cubic Laves phase Al2Yb, Ni-on-Al substitution, 1 in 16 / r²SCAN / a-axis lattice constant 7.773 Å / average bond length at the dopant site (6 nearest neighbors) 2.612 Å / lattice volume change on a per-atom basis -1.972 %
FeCr3Mo2 (R-3m, #166) / r²SCAN / a-axis lattice constant 4.691 Å / lattice parameter c 11.89 Å
Au2Ga2Sn (P63/mmc), Al substituting for Ga, 1 in 12 / r²SCAN / a-axis lattice constant 4.278 Å / lattice parameter c 12.82 Å / average bond length at the dopant site (4 nearest neighbors) 2.590 Å / lattice volume change on a per-atom basis -0.243 %
K2Li4AsSb (Pmm2), Cs substituting for K (site 2 of 2), 1 in 8 / r²SCAN / a-axis lattice constant 4.614 Å / b-axis lattice constant 6.938 Å / lattice parameter c 6.518 Å / average bond length at the dopant site (12 nearest neighbors) 3.704 Å / lattice volume change on a per-atom basis 2.478 %
CuBa2O3 (Immm, #71), Bi-on-Cu substitution, 20% Bi / r²SCAN / a-axis lattice constant 3.830 Å / b-axis lattice constant 4.141 Å / lattice parameter c 13.31 Å
Pt3TiTe8 (P-3m1, #164), Rh-on-Pt substitution (site 1 of 2), 1 in 12 / r2SCAN+D3(BJ) / a-axis lattice constant 3.992 Å / lattice parameter c 22.28 Å / average bond length at the dopant site (6 nearest neighbors) 2.646 Å / lattice volume change on a per-atom basis -0.289 %
ZnSiO3 (Ibam, #72), Nb-on-Zn substitution, 25% Nb / GGA-PBEsol / a-axis lattice constant 8.932 Å / b-axis lattice constant 11.22 Å / lattice parameter c 5.588 Å / average bond length at the dopant site (4 nearest neighbors) 2.089 Å / lattice volume change on a per-atom basis -0.184 %
Co3FeB4 (Pm, #6), Cu-on-Co substitution (site 3 of 3), 16.7% Cu / r²SCAN / a-axis lattice constant 3.927 Å / b-axis lattice constant 2.998 Å / lattice parameter c 5.293 Å / average bond length at the dopant site (7 nearest neighbors) 2.176 Å / lattice volume change on a per-atom basis 1.417 %